First-principles data

At the r2SCAN+rVV10 level, (H3O)4PtHfF12 (space group P-1) shows a bulk modulus of 16 GPa. At the DFT (r2SCAN) level, monoclinic MoTaC (space group C2/m) shows a bulk modulus of 272 GPa. According to DFT (r2SCAN), monoclinic Mo$_2$V (space group C2/m) has a bulk modulus of 249 GPa. At the r2SCAN+rVV10 level, trigonal MgBiKCl$_6$ (space group P$\bar{3}$1c) shows a bulk modulus of 20 GPa. At the DFT (r2SCAN) level, tetragonal CdCu$_2$GeTe$_4$ (space group I$\bar{4}$2m) shows a bulk modulus of 51 GPa. At the DFT (r2SCAN) level, monoclinic Cu$_2$LaO$_4$ (space group C2/c) shows a bulk modulus of 158 GPa. At the DFT (PBEsol) level, famatinite Cu3SbS4 (space group I-42m) shows a bulk modulus of 82 GPa. At the r2SCAN+rVV10 level, orthorhombic SnPt$_2$K$_2$ (space group Immm) shows a bulk modulus of 54 GPa. At the r2SCAN+U level, orthorhombic Mo$_2$VO$_6$ (space group Pmn2$_1$) shows a bulk modulus of 241 GPa. According to DFT (r2SCAN), hexagonal barium cobalt orthosilicate (space group P6$_3$) has a bulk modulus of 77 GPa. At the DFT (r2SCAN) level, Y4Pd12P (space group Im-3m) shows a bulk modulus of 142 GPa. According to DFT (r2SCAN), ZrVGe (space group P4/nmm) has a bulk modulus of 138 GPa.